First-principles data

With r²SCAN, we obtain for Zr solute at the (11-21)[1-100] symmetrical tilt grain boundary in hcp Ru (substituting for Ru on the boundary plane, one solute atom per 0.84 nm²) (remark: this method missed its lab check) a segregation energy from a substitutional site in bulk Ru (negative if bound) of -0.33 eV. With r²SCAN, we obtain for Re at the Ru/TiN coincidence phase boundary, (0001) plane of Ru against the Ti-terminated (111) plane of TiN (substituting on the most open Ru site, one solute atom per 1.01 nm², matched at 16:13 surface cells, rotated by 13.9°, TiN strained by 0.3% and 0.3%) (remark: not checked against measurements; an idealized interface, with no sites tried inside the TiN) a segregation energy from a substitutional site in bulk Ru (negative if bound) of 0.22 eV. With GGA-PBEsol, we obtain for Zr segregated to the coincidence interface between Ru(0001) and Ta-terminated TaN(0001) in the WC structure (one solute atom per 1.01 nm², matched at 16:13 surface cells, rotated by 13.9°, TaN strained by 2.2% and 2.2%) (remark: not checked against measurements; an idealized interface, with no sites tried inside the TaN) a segregation energy from a substitutional site in bulk Ru (negative if bound) (most stable site) of -0.35 eV.